Simulation summary

Task: estimate the DFT (PBE) result for GdB2 (space group P6/mmm).
Answer: net spin moment 0.00 μB per atom

Task: estimate the PBEsol, harmonic result for TlAlF4 (space group C2/c, #15).
Answer: softest optical mode frequency at q = 0 in GGA-PBEsol (negative if unstable) 22 cm-1, PBEsol maximum zone-center phonon frequency without the nonanalytic term 639 cm-1, lowest phonon frequency at cell-doubling q-points (PBEsol, negative if imaginary) 7 cm-1, largest imaginary phonon frequency from PBEsol (shown as negative, 0 if none) 0 cm-1, maximum phonon frequency (PBEsol) 746 cm-1 and average phonon wavenumber in GGA-PBEsol 282 cm-1